Calculated properties

Crystal & Space group & Case & Functional & Surface energy [J m⁻²] \\
\hline
NiIr$_2$ & Pnma & (001) facet, 7.9 Å slab & GGA-PBEsol & 2.8 \\
Ga5NAs4 & Imm2 & (100) surface, 3.8 Å film & r²SCAN & 0.5 \\